With LAK ΔSCF on r²SCAN geometries, we obtain for an O atom (neighbours Ga at 1.90 Å (which has 4 O), Ga at 2.06 Å (5 O), In at 2.32 Å (5 O), In at 2.32 Å (5 O); 2.76 Å from the defect) at an O vacancy holding one H (charge +1; as H on metal; the missing O was bonded to 3 In and 1 Zn; nearest metals Zn at 1.8 Å, In at 2.1 Å, In at 2.4 Å, In at 2.5 Å and Ga at 3.6 Å) in InGaZnO4 in the amorphous state (remark: not checked against measurements; a learned potential made the glass; without the cell's charged background, about 0.2 eV higher per unit of positive charge) an O 1s core-level binding energy shift relative to the O average in the defect-free film of 0.46 eV.